Crystal & Space group & Case & Method & Remark & Result \\
\hline
Cu2Al3 & No. 164 & point defect Hf_Al (11-fold site), 1 out of 27 & r2SCAN+SOC & - & near-Fermi-level density of states (DOS, window half-width ≈ 0.4 eV) 0.267 states/eV per atom \\
YRuSi & No. 129 & neutral point defect Y_Ru, 24-atom simulation cell & DFT (PBEsol) & - & near-Fermi-level density of states (DOS, window half-width ≈ 0.4 eV) 0.714 states/eV per atom \\
LiMoOsAl & No. 216 & - & v2-sregTM & - & near-Fermi-level density of states (DOS, window half-width ≈ 0.4 eV) 0.210 states/eV per atom \\
ordered Hf0.5Zr0.5Ge & No. 166 & neutral point defect Va_Zr, 28-atom simulation cell & r2SCAN meta-GGA & - & near-Fermi-level density of states (DOS, window half-width ≈ 0.4 eV) 0.334 states/eV per atom \\
ordered HfS0.5Te1.5 & No. 12 & - & rVV10 & - & near-Fermi-level density of states (DOS, window half-width ≈ 0.4 eV) 0.236 states/eV per atom \\
Sc10Ge3As3 & No. 189 & neutral point defect Ge_As, 32-atom simulation cell & MS2 & - & near-Fermi-level density of states (DOS, window half-width ≈ 0.4 eV) 0.670 states/eV per atom \\
IrPtSi & No. 216 & point defect Bi_Si, 1 out of 8 & r2SCAN+SOC & - & near-Fermi-level density of states (DOS, window half-width ≈ 0.4 eV) 0.318 states/eV per atom \\
RuIrCu2Al8 & No. 89 & point defect Zn_Cu (next to 8 Al and 2 Ru), 1 out of 8 & MS1 & - & near-Fermi-level density of states (DOS, window half-width ≈ 0.4 eV) 0.428 states/eV per atom \\
BaBi4O6Cl2 & No. 139 & point defect I_Cl, 1 out of 4 & r2SCAN meta-GGA & - & near-Fermi-level density of states (DOS, window half-width ≈ 0.4 eV) 0.129 states/eV per atom \\
NbVW2 & No. 216 & point defect Pb_V, 1 out of 8 & HSE06 hybrid DFT & - & near-Fermi-level density of states (DOS, window half-width ≈ 0.4 eV) 0.623 states/eV per atom \\
KCuFCl2 & I4/mcm & - & BEEF-vdW & - & near-Fermi-level density of states (DOS, window half-width ≈ 0.4 eV) 0.247 states/eV per atom \\
Sc3Ag4Ge2 & No. 157 & neutral point defect Va_Ag (12-fold site), 27-atom simulation cell & DFT (PBEsol) & - & near-Fermi-level density of states (DOS, window half-width ≈ 0.4 eV) 0.529 states/eV per atom \\
Ca2InGaN2 & No. 99 & point defect Y_Ca (site 1 of 2), 1 out of 8 & GAM & doubtful & near-Fermi-level density of states (DOS, window half-width ≈ 0.4 eV) 0.127 states/eV per atom \\
MgTa3B8 & No. 191 & neutral point defect Va_B (site 2 of 2), 48-atom simulation cell & OFR2 & - & near-Fermi-level density of states (DOS, window half-width ≈ 0.4 eV) 0.234 states/eV per atom \\
Zr3Ti2NbN6 & No. 156 & point defect C_N (site 3 of 6), x_C = 16.7% & r2SCAN meta-GGA & - & near-Fermi-level density of states (DOS, window half-width ≈ 0.4 eV) 0.346 states/eV per atom \\
HfZrTiTe3Se3 & No. 8 & - & r2SCAN+D3(BJ) & - & near-Fermi-level density of states (DOS, window half-width ≈ 0.4 eV) 0.273 states/eV per atom; ΔE_mix vs. Cm HfZrTiTe6 and Cm HfZrTiSe6 1.641 meV per atom \\